Calculated properties

* β-V2O5 in P21/m, Mn on V's site: the study of a defect (r²SCAN+rVV10, along one configuration coordinate) full width at half maximum of the defect emission at 300 K 0.53 eV, Huang-Rhys factor of the defect 5.3
* strontium subnitride in R$\bar{3}$m, no. 166: rev-vdW-DF2 total magnetic moment per atom 0.0 μ_B/atom
* α-platinum dioxide in P6$_{3}$mc, no. 186: HSE06+D3 enthalpy of formation -0.4 eV/atom [experimental value: PtO2 (phase not stated): formation enthalpy = -133.3 kJ/mol]
* Rh7Zn in Fm-3m: DFT (r2SCAN) enthalpy of formation -0.1 eV/atom